According to r2SCAN+rVV10, HfCl4 adsorbed on a full inhibitor layer of ethanol (bound by EtOH + OH* → C2H5O* + H2O; 5.4 per nm²) on amorphous Al2O3 surface with an OH density of 7.2 nm⁻² (1.11 nm² cell) (remark: one patch of a glass that a learned potential made; the slab has a lower form) has a d_min(Cl_molecule–H_surface) of 2.24 Å, a minimum Hf(molecule)–C(inhibitor) distance of 2.75 Å, a minimum Hf(molecule)–O(inhibitor) distance of 2.14 Å, a height of the precursor Hf atom above the topmost heavy atom of the undisturbed layer of -0.9 Å and a net Bader charge on the adsorbed molecule of -0.09 e. According to r2SCAN+rVV10, HfCl4 adsorbed on a full inhibitor layer of tris(dimethylamino)(methyl)silane (bound by SiMe(NMe2)3 + H* → SiC5H15N2* + C2H7N; 1.4 per nm²), less one molecule per cell, on amorphous SiO2 surface with an OH density of 4.1 nm⁻² (1.45 nm² cell) (remark: one patch of a glass that a learned potential made; the slab has a lower form) has a d_min(Cl_molecule–H_surface) of 2.32 Å, a d_min(Hf_molecule–O_surface) of 2.33 Å, a height of the precursor Hf atom above the topmost heavy atom of the undisturbed layer of -1.6 Å and a net Bader charge on the adsorbed molecule of -0.05 e.